Simulation summary

crystal  symmetry  case  method  remark  workfunction [eV]
N4 Sc4 Ti1(100) surface  No. 87  slab thickness = 10.4 Å  HSE06  -  2.11
Ag1 Mg1 Sr1(001) surface  No. 62  slab thickness = 8.8 Å  r2SCAN  -  2.54
NiSe2 (nickel diselenide)  No. 164  ultrathin sheet, 5-layer-thick film  r2SCAN  -  5.22
Cu1 La1 Rh1 Y1  -  (110) slab, approximately 10 Å thick  r2SCAN  -  2.76
Ca1 Y1 Zn4(100) surface  No. 71  slab thickness = 4.4 Å  r2SCAN  -  3.50
Ir1 Se4 Sn1  No. 12  ultrathin sheet, 2-layer-thick film  r2SCAN+D3(BJ)-ATM  -  5.95
Ba6 In1 Mg2(100) surface  No. 69  slab thickness = 12.1 Å  r2SCAN+SOC  -  2.50
Ag2 Ca1 Ge2(100) surface  No. 139  slab thickness = 8.6 Å  LDA  -  4.21
AuCu5  -  (10-10) film, about 12 Å thick ({11-20} on the underlying hexagonal axes)  r2SCAN  -  4.37
Al2 Mg1 Zn2(100) surface  No. 139  slab thickness = 11.6 Å  TM  -  4.33
Ga1 Ru3 Sc4(10-10) surface  No. 166  slab thickness = 5.2 Å  PBEsol  -  3.56
Zr6CuTe2  P-62m  (10-10) surface, 13.1 Å film  optPBE-vdW  -  3.77
Ni1 Pt3 W1  -  (010) slab, about 14 Å thick, orientation given in the ordered crystal's axes, with gold in place of the outermost platinum  r2SCAN  -  5.24
Pd2 Pt3 Zn4(11-20) surface  No. 164  slab thickness = 4.3 Å  HSE06  -  4.83
Al5 Fe1 Ru4(110) surface  No. 123  slab thickness = 8.4 Å  HSE06  doubtful  4.80
Ba1 Ca2 Mg1(110) surface  No. 99  slab thickness = 5.8 Å  PBEsol  -  2.65
Pd2AsTe  -  (11-20) film, about 8 Å thick  optB88-vdW  -  4.91
Ge2 Rh3 Zr1(10-10) surface  No. 194  slab thickness = 7.3 Å  LDA  -  4.95
As2 Ba1 Fe1 Mn1(100) surface  No. 119  slab thickness = 7.9 Å  r2SCAN+rVV10  -  3.80
Ir1 Pt2 S6  No. 12  ultrathin sheet, 1 monolayer  rVV10  -  6.16
SrInP  P4/nmm  (100) surface, 10.7 Å film  vdW-DF-C09  -  3.22
Mn1 Pd1 Te4(010) surface  No. 12  slab thickness = 8.0 Å  PBEsol  -  4.72
Ru1 Sb2 Y1(101) surface  No. 129  slab thickness = 11.8 Å  SOGGA  -  4.32
Mg4La2PtAg  Amm2  (110) surface, 7.8 Å film  r2SCAN+D3(BJ)  -  3.46